Computed values

## hexagonal La$_5$Sb$_3$ (space group P6$_3$/mcm, #193), neutral Sb vacancy, 32-atom cell
DFT (PBE) results
average DOS within approximately ±0.4 eV of the Fermi level: 1.152 states/eV per atom

## HfZr2NbN4 (space group P-6m2), C substituting for N (next to 3 Nb and 3 Zr), 1 in 16
DFT (PBE) results
average DOS within approximately ±0.4 eV of the Fermi level: 0.305 states/eV per atom

## Ti2NbMoN4 (space group P-3m1), W substituting for Mo, 1 in 4
DFT (PBEsol) results
average DOS within approximately ±0.4 eV of the Fermi level: 0.566 states/eV per atom

## TaNb2WO8 (space group P-1)
rSCAN results
average DOS within approximately ±0.4 eV of the Fermi level: 0.430 states/eV per atom